formula & space group & theory & result \\
\hline
Y5In3 & P63/mcm & r²SCAN & mean Bader basin volume (Y) 21.3 Å³; mean Bader basin volume (In) 43.0 Å³ \\
C$_{18}$H$_{14}$Cl$_{4}$CuN$_{4}$O$_{10}$ & P-1, #2 & r2SCAN+rVV10 & nearest neighbours (O–H) 0.98 Å; nearest neighbours (N–H) 1.03 Å; nearest neighbours (C–H) 1.08 Å; nearest neighbours (C–O) 1.24 Å; nearest neighbours (C–C) 1.36 Å; nearest neighbours (C–Cl) 1.73 Å \\
potassium hexanitroruthenate(II) (K$_{4}$Ru(NO$_{2}$)$_{6}$) & R-3, #148 & r²SCAN & gap slope with pressure -10.9 meV/GPa; calculated gap slope with log volume 0.22 eV; calculated least direct gap slope with log volume 0.22 eV; hydrostatic bulk modulus 19.9 GPa \\
Na$_{2}$CuMgCl$_{5}$ & Cmc2$_{1}$, #36 & HSE06 & calculated band gap 3.82 eV \\
TbHoZn$_{2}$As$_{2}$O$_{2}$ & P4mm, #99 & r²SCAN & distance to the next valence band 0.00 eV \\
SrAg3Cd2 & P6/mmm & r²SCAN & daylight through a 10 nm film 48 %; width of hyperbolic range 0.00 eV; mean interband ε2 from 800 to 2500 nm 33 \\
Er$_{2}$CuGe$_{6}$ & Amm2, #38 & r²SCAN & mean Bader charge (Er) 1.57 e; mean Bader charge (Cu) -0.40 e; mean Bader charge (Ge) -0.46 e \\
C20H18N4 & P-1 & r2SCAN+rVV10 & gap slope with pressure -103 meV/GPa; calculated gap slope with log volume 1.27 eV; calculated least direct gap slope with log volume 0.96 eV; hydrostatic bulk modulus 12.3 GPa \\
RbKHfO3 & C2/c & r²SCAN & quadrupole coupling size (K) 3.59 MHz; highest NQR line (K) 1.84 MHz; field gradient Vzz (Hf) -11.2 ×10²¹ V/m²; field gradient's asymmetry (Hf) 0.76; quadrupole coupling size (Hf) 910 MHz; highest NQR line (Hf) 183 MHz \\
La$_{2}$Mn$_{3}$Sn$_{5}$ & Ibam, #72 & r²SCAN & states at Fermi level with spin-orbit coupling 0.51 per eV per atom \\
Sc2RuPt3Si4 & P-4m2 & r²SCAN & colour CIELAB (L*) 77; colour CIELAB (a*) -2; colour CIELAB (b*) 4; colour CIELAB (C*) 4 \\
VMnRuPt & Pmmm & r²SCAN & resistivity times mean free path along worst axis 8.45 ×10⁻¹⁶ Ω m²; spin polarisation of current -22 % \\